Computed values

Q: What does r²SCAN give for a Ga atom (bonded to 4 O; 3.92 Å from the defect) at interstitial H (charge -1; as H on metal; nearest metals Ga at 1.5 Å, In at 2.0 Å, In at 2.8 Å, Ga at 3.1 Å and In at 3.5 Å) in In-Ga-O in the amorphous phase (In:Ga at. ratio 1:1) (remark: such values missed their lab check; a learned potential made the glass; usually not the lowest form at this charge)?
A: The ⁷¹Ga QCC (C_Q) is 16.4 MHz and the quadrupolar asymmetry is 0.78.

Task: estimate the LAK on r2SCAN geometries result for a Ga atom (bonded to 4 O; 3.82 Å from the defect) at interstitial H (charge -1; as H on metal; nearest metals Zn at 1.6 Å, Zn at 1.8 Å, In at 2.6 Å, Ga at 3.1 Å and Ga at 3.4 Å) in amorphous phase of In-Ga-Zn-O with 2:3:1 cation stoichiometry (remark: such values missed their lab check; a learned potential made the glass; usually not the lowest form at this charge; includes a lasting rearrangement of the glass).
Answer: ⁷¹Ga QCC (C_Q) -7.9 MHz

Task: estimate the LAK on r2SCAN geometries result for a Ga atom (bonded to 4 O at 1.86 to 1.91 Å) in Ga-Zn-O in the amorphous phase (Ga:Zn at. ratio 2:1) (defect-free, quenched sample 6) (remark: such values missed their lab check; a learned potential made the glass).
Answer: ⁷¹Ga QCC (C_Q) -18.9 MHz

Q: What does LAK on r2SCAN geometries give for a Ga atom (bonded to 5 O; to 4 O without the defect; 3.73 Å from the defect) at an O vacancy (charge +2; the missing O was bonded to 3 Ga; nearest metals Ga at 2.0 Å, Ga at 2.1 Å, Ga at 2.2 Å, In at 3.2 Å and Ga at 3.7 Å) in amorphous In-Ga oxide (In:Ga = 1:2) (remark: such values missed their lab check; a learned potential made the glass; includes a lasting rearrangement of the glass)?
A: The ⁷¹Ga QCC (C_Q) is 23.4 MHz.

Q: What does LAK on r2SCAN geometries give for a Ga atom (bonded to 5 O at 1.84 to 2.12 Å) in amorphous phase of In-Ga-Zn-O with 1:4:1 cation stoichiometry (defect-free, quenched sample 8) (remark: such values missed their lab check; a learned potential made the glass)?
A: The ⁷¹Ga QCC (C_Q) is 9.4 MHz.

Task: estimate the HSE06 on r2SCAN geometries result for a Ga atom (with a share of the trapped electrons; neighbours O at 1.93, 1.99, 2.00 and 2.01 Å; nearest metal Ga at 2.54 Å; 2.54 Å from the defect) at interstitial H (charge -1; as a hydroxyl; nearest metals Ga at 2.4 Å, Ga at 2.5 Å, Ga at 2.7 Å, Ga at 2.7 Å and Ga at 2.8 Å) in amorphous-phase Ga2O3 (remark: such values missed their lab check; a learned potential made the glass; metals trap two of the electrons).
Answer: ⁷¹Ga QCC (C_Q) 22.4 MHz and quadrupolar asymmetry 0.72

Q: What does HSE06 on r2SCAN geometries give for a Ga atom (bonded to 5 O; 3.36 Å from the defect) at interstitial H (charge -1; as H on metal; nearest metals Ga at 1.5 Å, Ga at 2.2 Å, Ga at 2.6 Å, Ga at 3.2 Å and Ga at 3.3 Å) in In-Ga-O in the amorphous phase (In:Ga at. ratio 1:5) (remark: such values missed their lab check; a learned potential made the glass; usually not the lowest form at this charge)?
A: The ⁷¹Ga QCC (C_Q) is 18.7 MHz.

Task: estimate the r²SCAN result for a Ga atom (bonded to 4 O; 2.77 Å from the defect) at interstitial H (charge -1; as a hydroxyl; nearest metals Zn at 2.3 Å, Zn at 2.5 Å, Zn at 2.6 Å, Zn at 2.6 Å and Ga at 2.8 Å) in amorphous Ga-Zn oxide (Ga:Zn = 1:1) (remark: such values missed their lab check; a learned potential made the glass; metals trap two of the electrons; the sign means little, as η is near 1).
Answer: ⁷¹Ga QCC (C_Q) -8.3 MHz and quadrupolar asymmetry 0.93

Q: What does LAK on r2SCAN geometries give for a Ga atom (bonded to 4 O; 1.68 Å from the defect) at an O vacancy (charge 0; the missing O was bonded to 2 In and 1 Ga; nearest metals In at 1.6 Å, Ga at 1.7 Å, In at 2.4 Å, Zn at 3.3 Å and In at 3.6 Å) in amorphous phase of In-Ga-Zn-O with 5:1:6 cation stoichiometry (remark: such values missed their lab check; a learned potential made the glass; it may ionize in a larger cell)?
A: The ⁷¹Ga QCC (C_Q) is 11.4 MHz.

Q: What does LAK on r2SCAN geometries give for a Ga atom (bonded to 4 O at 1.82 to 1.91 Å) in amorphous In-Ga-Zn oxide (In:Ga:Zn = 10:1:1) (defect-free, quenched sample 5) (remark: such values missed their lab check; a learned potential made the glass)?
A: The ⁷¹Ga QCC (C_Q) is 18.7 MHz.

Q: What does LAK on r2SCAN geometries give for a Ga atom (bonded to 5 O; to 4 O without the defect; 2.60 Å from the defect) at interstitial H (charge -1; as a hydroxyl; nearest metals Ga at 2.4 Å, Ga at 2.5 Å, Ga at 2.6 Å, Ga at 2.6 Å and Ga at 2.9 Å) in amorphous Ga-Zn oxide (Ga:Zn = 5:1) (remark: such values missed their lab check; a learned potential made the glass; metals trap two of the electrons; includes a lasting rearrangement of the glass)?
A: The ⁷¹Ga QCC (C_Q) is 24.6 MHz.

Q: What does HSE06 on r2SCAN geometries give for a Ga atom (bonded to 5 O; 3.40 Å from the defect) at interstitial H (charge -1; as H on metal; nearest metals Zn at 1.7 Å, Ga at 2.0 Å, Zn at 2.0 Å, Ga at 3.1 Å and Zn at 3.2 Å) in amorphous phase of In-Ga-Zn-O with 2:1:2 cation stoichiometry (remark: such values missed their lab check; a learned potential made the glass; usually not the lowest form at this charge)?
A: The ⁷¹Ga QCC (C_Q) is -19.5 MHz.

Q: What does LAK on r2SCAN geometries give for a Ga atom (bonded to 5 O; to 6 O without the defect; 2.21 Å from the defect) at an O vacancy holding one H (charge +1; as H on metal; the missing O was bonded to 1 In and 2 Ga; nearest metals Ga at 1.9 Å, Ga at 2.2 Å, In at 2.8 Å, In at 3.4 Å and In at 3.5 Å) in amorphous phase of In-Ga-Zn-O with 3:1:1 cation stoichiometry (remark: such values missed their lab check; a learned potential made the glass)?
A: The ⁷¹Ga QCC (C_Q) is 21.0 MHz.

Q: What does HSE06 on r2SCAN geometries give for a Ga atom (bonded to 4 O; 3.24 Å from the defect) at an O vacancy (charge 0; the missing O was bonded to 2 Ga and 1 Zn; nearest metals Ga at 1.7 Å, Ga at 1.7 Å, Zn at 2.8 Å, Ga at 3.2 Å and Ga at 3.3 Å) in amorphous In-Ga-Zn oxide (In:Ga:Zn = 1:3:2) (remark: such values missed their lab check; a learned potential made the glass)?
A: The ⁷¹Ga QCC (C_Q) is 20.2 MHz.

Q: What does HSE06 on r2SCAN geometries give for a Ga atom (neighbours O at 1.85, 1.86 and 1.93 Å; H at 1.54 Å; nearest metal Ga at 3.03 Å; 1.54 Å from the defect) at an O vacancy holding one H (charge -1; as H on metal; the missing O was bonded to 1 Ga and 3 Zn; nearest metals Zn at 1.8 Å, Zn at 1.9 Å, Zn at 1.9 Å, Ga at 2.3 Å and Zn at 3.2 Å) in amorphous Ga-Zn oxide (Ga:Zn = 1:2) (remark: such values missed their lab check; a learned potential made the glass; metals trap two of the electrons, and in HSE06 such forms are almost never as stable as charge +1)?
A: The ⁷¹Ga QCC (C_Q) is -21.9 MHz and the quadrupolar asymmetry is 0.87.

Q: What does r²SCAN give for a Ga atom (bonded to 4 O; 3.75 Å from the defect) at interstitial H (charge -1; as a hydroxyl; nearest metals Zn at 2.3 Å, Zn at 2.4 Å, Zn at 2.6 Å, Ga at 2.8 Å and Ga at 3.5 Å) in amorphous In-Ga-Zn oxide (In:Ga:Zn = 1:2:1) (remark: such values missed their lab check; a learned potential made the glass; metals trap two of the electrons, and in HSE06 such forms are almost never as stable as charge +1; includes a lasting rearrangement of the glass)?
A: The ⁷¹Ga QCC (C_Q) is 15.5 MHz and the quadrupolar asymmetry is 0.50.

Q: What does LAK on r2SCAN geometries give for a Ga atom (bonded to 5 O; 3.64 Å from the defect) at an O vacancy holding one H (charge -1; as H on metal; the missing O was bonded to 1 In, 2 Ga and 1 Zn; nearest metals Zn at 1.9 Å, Ga at 1.9 Å, In at 2.5 Å, Ga at 2.9 Å and Ga at 3.1 Å) in amorphous-phase InGaZnO4 (remark: such values missed their lab check; a learned potential made the glass; it may ionize in a larger cell; metals trap two of the electrons, and in HSE06 such forms are almost never as stable as charge +1; includes a lasting rearrangement of the glass)?
A: The ⁷¹Ga QCC (C_Q) is -6.1 MHz.